First-principles data

Neutral W on the Zn site in cubic double perovskite Ba2ZnWO6 (40-atom cell, from the pure elements) was studied in LAK (remark: doubtful: it includes the strain energy of another functional's geometry), where its formation energy E_f equals 1.95 eV. Heusler FeCo2Ge(110) surface (6.0 Å film) was studied in DFT-PBEsol, where its surface energy per unit area equals 1.96 J/m2. CsTlClI(110) surface in P4mm (10.2 Å film) was studied in DFT (LDA) (remark: doubtful: it includes the strain energy of another functional's geometry), where its surface energy per unit area equals 0.13 J/m2. Within PBE+D3, Br substituting for Te (3-fold site) in a sheet of Sb2Te3 (1 in 21) (remark: doubtful) is found to have an E_vac − E_F of 4.19 eV. Within DFT-PBEsol, HfTiO4(100) surface in Pmn2_1 (5.8 Å film) is found to have a calculated energy band gap of 4.17 eV. In experiments on HfTiO4 (orthorhombic, Pbcn), the optical gap is 3.42 eV (film, annealed, indirect allowed transition, XPS Hf:Ti 0.38:0.62, optical absorption). A neutral H interstitial defect in ThOSe in P4/nmm (24-atom cell) was studied in DFT (r2SCAN), where its greatest distance moved by any host atom equals 0.048 Å. Ga-site Cl (next to 2 Ge) in Ga13Ge2 in R-3m (1 in 26) was studied in DFT-PBE, where its ΔE_sub equals -1.04 eV. AlN(11-20) surface (4.7 Å film) was studied in PBE+D3, where its ionization potential equals 5.33 eV. Measurements on AlN (P63mc) find an ionisation energy of 9.5 eV (air-exposed epitaxial film, unchanged after sputter and anneal, synchrotron ARUPS). Within DFT (r2SCAN), Y2O2Te in I4/mmm is found to have a lattice parameter a of 3.925 Å and a lattice parameter c of 12.46 Å. Within DFT-PBEsol, Cd-site In in Be3CdO4 in Pm (1 in 4) is found to have a lattice parameter a of 4.553 Å, a unit-cell edge length b of 2.826 Å, a lattice parameter c of 5.955 Å, an average distance from the dopant site to its 4 nearest neighbors of 2.176 Å and a relative variation of the volume per atom of 1.127 %. LiCoAs(001) surface in P4/nmm (12.1 Å film) was studied in DFT (LDA), where its E_vac − E_F equals 2.96 eV. Within DFT-PBEsol, C-site B (next to 4 Si) in Si2C3 in R-3m (16.7% B) is found to have a calculated HOMO-LUMO energy gap ΔE_HL of 0.000 eV. A free-standing 2D crystal of orthorhombic V2O5 in Pmmn (1 layer) was studied in hybrid DFT (HSE06), where its CBM depth below vacuum equals 6.26 eV. Experimentally, V2O5 (Pmmn) has an electron affinity of 6.46 eV. Within DFT-PBE, InBNP in R3m is found to have an atomic volume of 14.2 Å3/atom. HgSiN2 in P3m1 was studied in DFT-PBE, where its lattice parameter a equals 3.134 Å, its lattice parameter c equals 5.958 Å, its ρ_calc equals 8.410 g/cm3, its mean distance to the closest neighbouring atom equals 1.863 Å and its closest atom–atom distance equals 1.639 Å. Within DFT-PBE, Nb(001) surface (11.4 Å film) is found to have an electronic DOS in a window of about ±0.2 eV centered on the Fermi energy of 1.189 states/eV per atom. A sheet of GeCrTe3 was studied in PET-OMat-S (machine-learned potential), where its E_form equals -0.18 eV per atom. Ba2HfPbO6 in P4/mmm was studied in DFT-PBEsol, where its atomic volume equals 15.0 Å3/atom. A neutral Se-site vacancy in zinc-blende CdSe in F-43m (32-atom cell) was studied in DFT-PBE, where its average outward displacement of the defect's nearest neighbors equals -0.131 Å and its greatest distance moved by any host atom equals 0.766 Å. Within DFT (LDA), a free-standing 2D crystal of HfZr2Se6 in R-3 (4 layers) is found to have an ionization potential of 5.79 eV. HfSnSe4 in Pc was studied in hybrid DFT (HSE06) (remark: doubtful: the step to a band edge, which was taken from another method's bands, may not hold here), where its calculated energy band gap equals 0.00 eV. scheelite ZrGeO4(001) surface (10.7 Å film) was studied in PBE0@PBE, where its calculated minimum vertical band gap equals 6.387 eV. Ir2PdNiSi4 in Pm was studied in DFT-PBEsol, where its average distance from Si to its 8 nearest neighbors equals 2.518 Å. Within DFT (r2SCAN), a neutral La-site vacancy in LaCuSb2 in P4/nmm (32-atom cell, from the pure elements) (remark: doubtful: it includes the strain energy of another functional's geometry) is found to have a formation energy E_f of 4.43 eV. Al(001) surface (10.0 Å film) was studied in MS2 (remark: doubtful: it includes the strain energy of another functional's geometry), where its surface energy per unit area equals 1.09 J/m2. Experiment gives Al (Fm-3m) a mean surface energy of 1.14 J/m² (at 23-32% of melting temperature, possibly oxidized surface, void annealing). Within DFT-PBE, Ge-site P in GeSi3 in R3m (1 in 7) (remark: doubtful: the k-points may have missed a band edge, or a crossing of bands) is found to have a calculated maximum gap around the Fermi energy of 0.568 eV and a calculated HOMO-LUMO energy gap ΔE_HL of 0.000 eV. In-site Al (site 1 of 2) in InGa2N3 in Cm (1 in 4) was studied in DFT (r2SCAN) (remark: doubtful: it includes the strain energy of another functional's geometry), where its ΔE_sub equals -3.02 eV. Within DFT (LDA), Se-site Te in PbSe in Cmcm (1 in 12) is found to have a ΔE_sub of 0.42 eV. Se-site S (next to 1 Bi and 2 Sb) in a sheet of BiSbSe2Te (1 in 8) was studied in DFT (LDA) (remark: doubtful), where its CBM depth below vacuum equals 4.90 eV. The (0001) surface of A-type Y2O3 in P-3m1 (11.8 Å film) was studied in WC, where its surface energy per unit area equals 0.86 J/m2. In experiments on Y2O3 (cubic, Ia-3), the mean surface energy is 1.66 J/m² (surface enthalpy). Within DFT (LDA), a free-standing 2D crystal of MoSTe in P-3m1 (2 layers) is found to have a calculated minimum vertical band gap of 1.360 eV. Within rev-vdW-DF2, a neutral Se-on-Ge antisite in a sheet of GeSb2Se4 (28-atom cell) (remark: doubtful) is found to have an ionization potential of 4.89 eV.